DFT results

r2SCAN with semicore states run on amorphous InGaZnO4 with a low mass density of 5.24 g cm⁻³, O atom (bonded to 1 In and 2 Zn at 1.91 to 2.11 Å), defect-free quenched configuration #3 (remark: such values missed their lab check; a learned potential made the glass) finished: C_Q (e²qQ/h) of ¹⁷O = 1.90 MHz